DFT results

DFT-r2SCAN predicts that tetragonal Sc₃MgPt₂ in P4/mmm has a permittivity at 633 nm (ε1) of -4.5 and a permittivity at 633 nm (ε2) of 12.